PBE predicts that YInSi2O7 [C2] (remark: doubtful: it includes the strain energy of another functional's geometry) has an energy of mixing from Y2Si2O7 and In2Si2O7 in the C2/m structure of 5.639 meV/atom.